When an O atom (neighbours Ga at 1.94 Å (which has 5 O), Zn at 2.06 Å (4 O), In at 2.25 Å (5 O), In at 2.31 Å (5 O); 2.73 Å from the defect) at an O vacancy holding one H (charge +1; as H on metal; the missing O was bonded to 3 In and 1 Zn; nearest metals Zn at 2.0 Å, In at 2.0 Å, In at 2.7 Å, In at 3.1 Å and Ga at 3.3 Å) in amorphous InGaZnO4 (cooled at 3 K/ps) is calculated with r²SCAN (remark: not checked against measurements; a learned potential made the glass; without the cell's charged background, about 0.2 eV higher per unit of positive charge; with the core hole its sign may differ), the initial-state O 1s core-level binding energy shift relative to the O average in the defect-free film is 0.36 eV and the initial-state O 1s core-level binding energy shift relative to the same atom in the defect-free structure is 0.27 eV.
We ran r²SCAN on an O atom (bonded to 1 Ga and 2 Zn; 3.25 Å from the defect) at an O vacancy (charge +2; the missing O was bonded to 1 In, 1 Ga and 2 Zn; nearest metals Zn at 1.8 Å, In at 2.3 Å, Zn at 2.5 Å, Zn at 3.0 Å and Ga at 3.1 Å) in amorphous multicomponent oxide with In, Ga and Zn cations in a mole ratio of 1:1:2 (remark: not checked against measurements; a learned potential made the glass; includes a lasting rearrangement of the glass; without the cell's charged background, about 0.2 eV higher per unit of positive charge; with the core hole its sign may differ) and found that its initial-state O 1s core-level binding energy shift relative to the O average in the defect-free film is -0.39 eV and its initial-state O 1s core-level binding energy shift relative to the same atom in the defect-free structure is -0.04 eV.
When an O atom (bonded to 4 In; 2.34 Å from the defect) at an O vacancy (charge +2; the missing O was bonded to 3 In and 1 Ga; nearest metals Ga at 1.6 Å, In at 2.1 Å, In at 2.5 Å, In at 2.8 Å and In at 3.3 Å) in amorphous In-Ga-Zn oxide (In:Ga:Zn = 4:1:1) is calculated with r²SCAN (remark: not checked against measurements; a learned potential made the glass; without the cell's charged background, about 0.2 eV higher per unit of positive charge; with the core hole its sign may differ), the initial-state O 1s core-level binding energy shift relative to the O average in the defect-free film is 0.13 eV and the initial-state O 1s core-level binding energy shift relative to the same atom in the defect-free structure is -0.04 eV.
We ran r²SCAN on an O atom (neighbours Ga at 1.85 Å (which has 5 O), Zn at 1.91 Å (4 O), In at 2.13 Å (7 O)) in amorphous In-Ga-Zn oxide (In:Ga:Zn = 1:2:1) (defect-free, quenched sample 2) (remark: not checked against measurements; a learned potential made the glass) and found that its initial-state O 1s core-level binding energy shift relative to the O average in the defect-free film is -0.68 eV.
We ran r²SCAN on an O atom (bonded to 4 In; 3.37 Å from the defect) at interstitial H (charge +1; as a hydroxyl; nearest metals In at 2.6 Å, In at 2.8 Å, In at 2.9 Å, In at 3.2 Å and In at 3.3 Å) in am-In2O3 (remark: not checked against measurements; a learned potential made the glass; without the cell's charged background, about 0.2 eV higher per unit of positive charge; with the core hole its sign may differ) and found that its initial-state O 1s core-level binding energy shift relative to the O average in the defect-free film is 0.40 eV and its initial-state O 1s core-level binding energy shift relative to the same atom in the defect-free structure is 0.07 eV.
We ran r²SCAN on an O atom (bonded to 1 In and 2 Ga; 2.84 Å from the defect) at an O vacancy (charge 0; the missing O was bonded to 1 In and 2 Ga; nearest metals Ga at 1.6 Å, Ga at 1.7 Å, In at 2.0 Å, Ga at 3.0 Å and Ga at 3.3 Å) in amorphous multicomponent oxide with In, Ga and Zn cations in a mole ratio of 1:4:1 (remark: not checked against measurements; a learned potential made the glass; with the core hole its sign may differ) and found that its initial-state O 1s core-level binding energy shift relative to the O average in the defect-free film is 0.45 eV and its initial-state O 1s core-level binding energy shift relative to the same atom in the defect-free structure is -0.10 eV.
We ran r²SCAN on an O atom (bonded to 2 In and 2 Zn; 3.07 Å from the defect) at an O vacancy (charge 0; the missing O was bonded to 2 In and 2 Zn; nearest metals Zn at 1.8 Å, In at 1.9 Å, Zn at 2.2 Å, In at 2.5 Å and In at 2.9 Å) in amorphous multicomponent oxide with In, Ga and Zn cations in a mole ratio of 2:1:2 (remark: not checked against measurements; a learned potential made the glass; it may ionize in a larger cell; with the core hole its sign may differ) and found that its initial-state O 1s core-level binding energy shift relative to the O average in the defect-free film is 0.35 eV and its initial-state O 1s core-level binding energy shift relative to the same atom in the defect-free structure is 0.23 eV.
We ran r²SCAN on an O atom (bonded to 3 In and 1 Ga; 3.49 Å from the defect) at interstitial H (charge +1; as a hydroxyl; nearest metals Zn at 2.2 Å, In at 2.6 Å, In at 2.7 Å, In at 2.8 Å and In at 2.9 Å) in amorphous multicomponent oxide with In, Ga and Zn cations in a mole ratio of 10:1:1 (remark: not checked against measurements; a learned potential made the glass; without the cell's charged background, about 0.2 eV higher per unit of positive charge; with the core hole its sign may differ) and found that its initial-state O 1s core-level binding energy shift relative to the O average in the defect-free film is 0.80 eV and its initial-state O 1s core-level binding energy shift relative to the same atom in the defect-free structure is 0.12 eV.
When an O atom (bonded to 1 In and 2 Ga; 3.68 Å from the defect) at interstitial H (charge -1; as a hydroxyl; nearest metals In at 2.6 Å, In at 2.8 Å, Ga at 2.9 Å, Ga at 3.0 Å and Ga at 3.4 Å) in amorphous indium gallium oxide with an atomic In:Ga ratio of 1:2 is calculated with r²SCAN (remark: not checked against measurements; a learned potential made the glass; metals trap two of the electrons, and in HSE06 such forms are almost never as stable as charge +1; without the cell's charged background, about 0.2 eV higher per unit of positive charge; with the core hole its sign may differ), the initial-state O 1s core-level binding energy shift relative to the O average in the defect-free film is 0.15 eV and the initial-state O 1s core-level binding energy shift relative to the same atom in the defect-free structure is 0.00 eV.
We ran r²SCAN on an O atom (bonded to 2 In and 1 Ga; 2.80 Å from the defect) at an O vacancy holding one H (charge -1; as H on metal; the missing O was bonded to 1 In and 2 Ga; nearest metals Ga at 1.9 Å, Ga at 2.1 Å, In at 2.2 Å, In at 3.5 Å and Ga at 3.7 Å) in amorphous indium gallium oxide with an atomic In:Ga ratio of 1:1 (remark: not checked against measurements; a learned potential made the glass; metals trap two of the electrons, and in HSE06 such forms are almost never as stable as charge +1; without the cell's charged background, about 0.2 eV higher per unit of positive charge; with the core hole its sign may differ) and found that its initial-state O 1s core-level binding energy shift relative to the O average in the defect-free film is -0.27 eV and its initial-state O 1s core-level binding energy shift relative to the same atom in the defect-free structure is -0.12 eV.
We ran r²SCAN on an O atom (bonded to 2 In and 2 Zn; 3.30 Å from the defect) at an O vacancy holding one H (charge +1; as H on metal; the missing O was bonded to 2 In, 1 Ga and 1 Zn; nearest metals Ga at 2.0 Å, In at 2.3 Å, In at 2.5 Å, Zn at 2.5 Å and In at 3.4 Å) in amorphous multicomponent oxide with In, Ga and Zn cations in a mole ratio of 5:1:3 (remark: not checked against measurements; a learned potential made the glass; without the cell's charged background, about 0.2 eV higher per unit of positive charge; with the core hole its sign may differ) and found that its initial-state O 1s core-level binding energy shift relative to the O average in the defect-free film is -0.49 eV and its initial-state O 1s core-level binding energy shift relative to the same atom in the defect-free structure is -0.09 eV.
We ran r²SCAN on an O atom (bonded to 1 In and 3 Zn; 3.24 Å from the defect) at interstitial H (charge +1; as a hydroxyl; nearest metals Zn at 2.4 Å, Zn at 2.5 Å, Zn at 2.5 Å, Zn at 2.5 Å and In at 2.6 Å) in amorphous indium zinc oxide with an atomic In:Zn ratio of 1:3 (remark: not checked against measurements; a learned potential made the glass; without the cell's charged background, about 0.2 eV higher per unit of positive charge; with the core hole its sign may differ) and found that its initial-state O 1s core-level binding energy shift relative to the O average in the defect-free film is 0.42 eV and its initial-state O 1s core-level binding energy shift relative to the same atom in the defect-free structure is 0.01 eV.
When an O atom (bonded to 2 In and 1 Ga; 3.16 Å from the defect) at an O vacancy (charge 0; the missing O was bonded to 3 In and 1 Zn; nearest metals Zn at 1.6 Å, In at 1.9 Å, In at 2.5 Å, In at 2.9 Å and In at 3.1 Å) in amorphous multicomponent oxide with In, Ga and Zn cations in a mole ratio of 3:1:2 is calculated with r²SCAN (remark: not checked against measurements; a learned potential made the glass; it may ionize in a larger cell; with the core hole its sign may differ), the initial-state O 1s core-level binding energy shift relative to the O average in the defect-free film is 0.04 eV and the initial-state O 1s core-level binding energy shift relative to the same atom in the defect-free structure is -0.26 eV.
We ran r²SCAN on an O atom (bonded to 2 In and 2 Zn; 2.56 Å from the defect) at interstitial H (charge -1; as H on metal; nearest metals Zn at 1.7 Å, Zn at 1.8 Å, In at 2.1 Å, In at 3.1 Å and In at 3.3 Å) in amorphous multicomponent oxide with In, Ga and Zn cations in a mole ratio of 2:1:1 (remark: not checked against measurements; a learned potential made the glass; usually not the lowest form at this charge; without the cell's charged background, about 0.2 eV higher per unit of positive charge; with the core hole its sign may differ) and found that its initial-state O 1s core-level binding energy shift relative to the O average in the defect-free film is -0.39 eV and its initial-state O 1s core-level binding energy shift relative to the same atom in the defect-free structure is -0.12 eV.
We ran r²SCAN on an O atom (bonded to 4 Zn; 2.08 Å from the defect) at interstitial H (charge +1; as a hydroxyl; nearest metals Zn at 2.4 Å, Zn at 2.5 Å, Zn at 2.6 Å, Zn at 2.6 Å and Zn at 2.7 Å) in amorphous In-Zn oxide (In:Zn = 1:5) (remark: not checked against measurements; a learned potential made the glass; includes a lasting rearrangement of the glass; without the cell's charged background, about 0.2 eV higher per unit of positive charge; with the core hole its sign may differ) and found that its initial-state O 1s core-level binding energy shift relative to the O average in the defect-free film is -0.05 eV and its initial-state O 1s core-level binding energy shift relative to the same atom in the defect-free structure is 0.14 eV.
We ran r²SCAN on an O atom (bonded to 4 Zn; 3.21 Å from the defect) at interstitial H (charge -1; as a hydroxyl; nearest metals Ga at 2.4 Å, Zn at 2.5 Å, Zn at 2.6 Å, Ga at 2.8 Å and Ga at 3.0 Å) in amorphous In-Ga-Zn oxide (In:Ga:Zn = 1:1:4) (remark: not checked against measurements; a learned potential made the glass; it may ionize in a larger cell; metals trap two of the electrons, and in HSE06 such forms are almost never as stable as charge +1; without the cell's charged background, about 0.2 eV higher per unit of positive charge; with the core hole its sign may differ) and found that its initial-state O 1s core-level binding energy shift relative to the O average in the defect-free film is -0.03 eV and its initial-state O 1s core-level binding energy shift relative to the same atom in the defect-free structure is -0.05 eV.